Formula & System & Functional & Remark & Result \\
\hline
loss of H⁺ from [Ir(OH)(H$_2$O)$_5$]²⁺ to form [Ir(OH)$_2$(H$_2$O)$_4$]⁺ in aqueous solution & - & ωB97M-V/C-PCM//B3LYP-D4 with no outer waters and a literature proton hydration energy & the same calculation in ωB97M-V/SMD missed its lab check & dissociation constant (pKa, 25 °C) -3.8 \\
acid dissociation [Ca(H$_2$O)$_9$]²⁺ ⇌ [Ca(OH)(H$_2$O)$_6$]⁺ + 2 H$_2$O + H⁺ in water & - & ωB97M-V/C-PCM//B3LYP-D4 with no outer waters and a literature proton hydration energy & the same calculation in ωB97M-V/SMD missed its lab check & dissociation constant (pKa, 25 °C) 11.0 \\
reaction [NbOF$_3$(H$_2$O)$_2$](aq) ⇌ [NbOF$_3$(OH)(H$_2$O)]⁻(aq) + H⁺(aq) & - & PBE0-D3(BJ)/SMD//B3LYP-D4 with no outer waters and a literature proton hydration energy & the same calculation in ωB97M-V/SMD missed its lab check; the method's mean absolute error on like measurements is 4.1 log units & dissociation constant (pKa, 25 °C) 1.4 \\
aqueous equilibrium [Ge(C4H4O6)(OH)3(H2O)]⁻ ⇌ [Ge(C4H3O6)(OH)3]²⁻ + H2O + H⁺ & ligand, in any protonation state: L-tartrate & ωB97M-V/SMD//B3LYP-D4 with no outer waters and a literature proton hydration energy & this method missed its lab check; the method's mean absolute error on like measurements is 4.1 log units & dissociation constant (pKa, 25 °C) -0.4; standard reaction free energy ΔG° at 25 °C -2.2 kJ mol⁻¹ \\